DFT results

compound, space group, case, method, remark, net μ_spin per cell [μ_B], maximum local spin moment [μ_B]
Y₂TaNbO₈, "C2, No. 5", "neutral interstitial Nb (Nbᵢ), 24-atom simulation cell", SCAN, -, 1, 0.354
Li₄H₃ZnN₃, "Imm2, No. 44", "C at the N position (CN) (site 1 of 2), 8.33% C substitution", revPBE, -, 1, 0.213
CaFeP₂O₇, "P1̄, No. 2", "Ge at the P position (GeP) (site 1 of 2), 1 out of 8", DFT (PBEsol), -, 17, 3.511
alpha-Si3N4, P31c, "S substituting for N (site 3 of 4), 1 in 16", DFT-LDA, -, 1, 0.314
W₂Mo₂SSe₇, "P3m1, No. 156", "neutral Se on the Mo site (SeMo) (site 2 of 2), 36-atom simulation cell", PBE+D3(BJ), -, 0.100, 0.033
SnC₃O₈, "C2, No. 5", "Ga at the C position (GaC) (site 1 of 2), 1 out of 6", DFT-LDA, -, 1, 0.215
Sc4C3, R-3m, "N substituting for C (6-fold site), 16.7% N", DFT (PBEsol), "doubtful: the moment doesn't fit the electron count, so bands are partly filled on this k-mesh", 0.625, 0.179
HfZr2TiO8, Fmm2, "N substituting for O (4-fold site), 1 in 16", DFT (PBEsol), doubtful: it relaxed to a cell whose proportions differ from the given one's by over 8%, 1, 0.422
WMoO6, P4mm, "H substituting for O (next to 1 Mo), 1 in 24", DFT (PBEsol), doubtful, 0.474, 0.093
B₆N₅P, "R3, No. 146", "neutral B-site vacancy (VB) (site 4 of 4), 48-atom simulation cell", mBJ, -, 3, 0.482
Ge3BrI5, P3m1, "In substituting for Ge (site 2 of 3), 16.7% In", r²SCAN+rVV10, doubtful, 0.278, 0.089
SrPbTi2O6, P4mm, "Ta substituting for Ti, 25% Ta", LDA+U, doubtful, 0.943, 0.215
CdZn2Se3, P3m1, "Bi substituting for Se (next to 4 Zn), 1 in 12", rev-vdW-DF2, "doubtful: the moment doesn't fit the electron count, so bands are partly filled on this k-mesh", 0.554, 0.151
CuCrS2, R3m, "Cl substituting for S (6-fold site), 1 in 14", WC, "doubtful: the moment doesn't fit the electron count, so bands are partly filled on this k-mesh", 21.46, 2.785
Al4TeSe2S, P3m1, "As substituting for Se (site 2 of 2), 1 in 8", PBE+D3(BJ), doubtful, 0.182, 0.021
geikielite (MgTiO₃), -, "Nb at the Ti position (NbTi), 25% Nb substitution", DFT (r2SCAN), -, 0.999, 0.410
stannite Cu₂ZnGeTe₄, -, "Mn at the Cu position (MnCu), 1 out of 8", DFT (r2SCAN), "doubtful: the moment doesn't fit the electron count, so bands are partly filled on this k-mesh", 4.381, 4.261
KCu₃O₂, "R3̄m, No. 166", "neutral Cu-site vacancy (VCu), 24-atom simulation cell", PBE+D3, -, 0.969, 0.119
Ba₂LaTaO₆, "R3̄, No. 148", "neutral Ba-site vacancy (VBa), 30-atom simulation cell", DFT (PBE), -, 2, 0.190
MnS, R-3m, "Sb substituting for Mn, 1 in 14", DFT (PBEsol), -, 4.014, 3.941
Rb₂MnS₂, "Ibam, No. 72", "Ba at the Rb position (BaRb), 25% Ba substitution", LDA+U, -, 9.036, 4.163
Pb2ZrTiO6, I4mm, "Bi substituting for Pb, 25% Bi", SCAN, doubtful, 0.251, 0.415
La₂O₃, "C2/m, No. 12", "neutral La-site vacancy (VLa), -2.4% biaxial strain in the (101̄0) plane, 30-atom supercell", DFT (PBEsol), -, 3, 0.301
CsKBrI, "Pmm2, No. 25", "neutral Br-site vacancy (VBr), (100) biaxial strain ε = +1% (indexed on the ordered crystal's axes), 32 atoms per cell", PBEsol+D3(BJ), "doubtful: the moment doesn't fit the electron count, so bands are partly filled on this k-mesh", 0.750, 0.099
TiSiC₂, "P6₃mc, No. 186", "Bi at the Ti position (BiTi), 25% Bi substitution", DFT (PBEsol), -, 0.999, 0.215
BeZnO₂, "I4̄2d, No. 122", "Cu at the Be position (CuBe), 1 out of 8", DFT (PBE), -, 1, 0.558
K4Ta2Sb2O11N, P4mm, middle pair, DFT (PBEsol), -, 2, 1.114
RbNbO₃, "P4mm, No. 99", "neutral Rb-site vacancy (VRb), 30-atom simulation cell", DFT (PBE), doubtful, 0.106, 0.010
ZrVS₄, "P6̄m2, No. 187", "As at the S position (As_S) (next to 3 Zr), doped at 1 in 16, biaxially strained by +1% in the (0001) plane", hybrid DFT (HSE06), -, 5.431, 1.282
ordered MoS₁.₅Se₀.₅, "Pmn2₁, No. 31", "Fe at the Mo position (FeMo) (next to 6 S), 12.5% Fe substitution", DFT-LDA, -, 2.002, 1.931
YAlO₃, "R32, No. 155", "N at the O position (NO) (next to 2 Al and 2 Y), 16.7% N substitution", DFT (PBEsol), -, 1, 0.526
ZnSb2O4, P42/mbc, "Al substituting for Zn, 1 in 4", DFT (PBE), doubtful, 0.157, 0.003